Calculated properties

According to transition-state theory on ωB97M-V//r2SCAN+rVV10, the reaction O-AlMe2* + N2O → O-AlMe(OMe)* + N2 (oxidant's insertion; following O-H* + AlMe3 → O-AlMe2* + CH4; the grafted Al is bonded to one O and one OH of the surface) on α-cristobalite SiO2(101) with single silanols (one OH per surface Si) at 4.9 per nm² (1.63 nm² surface cell) (remark: not checked against measurements) has a log k (base 10, s⁻¹) referenced to the adsorbed state, T = 300 °C of -3.3 and a log k (base 10, s⁻¹) referenced to the adsorbed state, T = 400 °C of -0.9.

At the transition-state theory on RPBE//r2SCAN+rVV10 level, the reaction AsH3(g) → AsH2* + H* (dissociative adsorption) at the two atoms of one dimer (bare Si and bare Si) on clean strained-Si (001) surface (2×1, −3.0% in-plane strain) (2.22 nm² surface cell) (remark: r2SCAN+rVV10 missed its lab check on barriers) shows a log k (base 10, s⁻¹) referenced to the adsorbed state, T = 800 °C of 10.3.

According to transition-state theory on rev-vdW-DF2//r2SCAN+rVV10, the etch step (*Ge)(*GeH)(*Si)Si(OH) + HF(g) + HF(g) → (*Ge)(*GeH)SiF(OH) + *SiH + HF(g) (HF breaking the Si-Si back bond, with a second HF as the proton's relay) on Si0.5Ge0.5(100) with coadsorbed OH (on every dimer Si) and H (on every dimer Ge) in an alternating-side pattern along the row (reacting Si initially bonded to O (1.66 Å), Si (2.36 Å), Ge (2.40 Å) and Ge (2.47 Å), breaking the 2.36 Å bond, cell area 1.22 nm²) (remark: r2SCAN+rVV10 missed its lab check on barriers; one random arrangement of the alloy) has a decadic logarithm of the barrier-crossing rate constant in s⁻¹ from the adsorbed state at 25 °C of -8.9, a decadic logarithm of the barrier-crossing rate constant in s⁻¹ from the adsorbed state at 250 °C of 0.4 and a decadic logarithm of the barrier-crossing rate constant in s⁻¹ from the adsorbed state at 600 °C of 5.4.

According to transition-state theory on rev-vdW-DF2//r2SCAN+rVV10, the reaction O-H* + SiH3(NiPr2) → O-SiH3* + HNiPr2 (first ligand exchange) on Ge(100)-2×1 covered by OH and H (one each per dimer), same-side OH arrangement along the dimer row (1.28 nm² surface cell) (remark: r2SCAN+rVV10 missed its lab check on barriers; a higher saddle may lie on the way) has a log k (base 10, s⁻¹) referenced to the adsorbed state, T = 100 °C of 6.1, a log k (base 10, s⁻¹) referenced to the adsorbed state, T = 200 °C of 7.4, a log k (base 10, s⁻¹) referenced to the adsorbed state, T = 300 °C of 8.2 and a log k (base 10, s⁻¹) referenced to the adsorbed state, T = 400 °C of 8.7.

According to transition-state theory on HSE06-D3(BJ)//r2SCAN+rVV10, the reaction CH3* + H* → CH4(g) (recombinative desorption) at two top atoms that surface each other across a trough (Ga-CH3 and As-H) on otherwise bare GaAs(110) (1.35 nm² surface cell) (remark: r2SCAN+rVV10 missed its lab check on barriers) has a log k (base 10, s⁻¹), 400 °C of 4.0, a log k (base 10, s⁻¹), 550 °C of 5.6 and a log k (base 10, s⁻¹), 700 °C of 6.7.

According to transition-state theory on rev-vdW-DF2//r2SCAN+rVV10, the reaction CH3* + H* → CH4(g) (recombinative desorption) at two bonded surface atoms (Ga-CH3 and N-H) on (10-10)-oriented GaN with an otherwise clean surface and −3.0% in-plane biaxial strain (1.24 nm² surface cell) (remark: r2SCAN+rVV10 missed its lab check on barriers) has a log k (base 10, s⁻¹), 700 °C of 1.4, a log k (base 10, s⁻¹), 900 °C of 3.4 and a log k (base 10, s⁻¹), 1100 °C of 4.8.